Calculations on Sr2Zn5Ge3 [Cmm2] with HSE06 yield a D(E) averaged from about 0.4 eV below to about 0.4 eV above EF of 0.214 states/eV per atom. With LDA, we obtain for the (101) surface of Na4SnSe4 [P-421c] (10.8 Å film) a calculated Eg^dir of 1.594 eV. Calculations on a neutral Br vacancy (V(Br)) (site 3 of 3) in NbSeBr3 [P2/c] (40-atom cell) with HSE06+D3(BJ) (remark: doubtful) yield a calculated max. energy gap near EF of 1.313 eV. Calculations on ordered BeSe0.5Te0.5 [I-42d] with HSE03 yield a calculated Eg^dir of 2.756 eV and a hole eff. mass (directional harmonic avg.) of 0.416 m0. With r2SCAN, we obtain for the (010) surface of KRuPb2O6 [P21/c] (6.3 Å film) a conduction band minimum below the vacuum level of 5.19 eV. With PET-OMat-S (machine-learned potential), we obtain for ZrNbNiSi2 [C2/m] a lowest Γ-point phonon frequency excluding acoustic modes (imaginary reported as negative) of 129.0 cm^-1. With PBEsol, we obtain for Al on the Ge site (Al(Ge)) in IrRhGe4 [Fddd] (1 in 16) a lattice parameter a of 8.265 Å, a unit-cell parameter b of 8.340 Å, a cell length c of 11.79 Å, an average nearest-neighbor distance at the 4-coordinate dopant site of 2.571 Å and a ΔV/V (per-atom volumes) of -0.344 %. With HSE12s, we obtain for the neutral Cs self-interstitial (Cs(i)) in Cs2IrPdO6 [P-3m1] (30-atom cell) (remark: not the ground state; doubtful) a calculated max. energy gap near EF of 0.980 eV. Calculations on the (100) surface of orthorhombic LaYO3 [Pnma] (12.1 Å film) with HISS yield a calculated electronic band gap of 4.95 eV. Calculations on the (100) surface of AgCu2Al4 [I4mm] (6.9 Å film) with HSEsol yield a calculated electronic band gap of 0.00 eV. Calculations on In2Au2Sn [P21/m] with HISS+SOC yield a D(E) averaged from about 0.2 eV below to about 0.2 eV above EF of 0.267 states/eV per atom. With r2SCAN, we obtain for the (010) surface of SrCoTeO5 [C2/c] (9.4 Å film) a conduction band minimum below the vacuum level of 4.21 eV.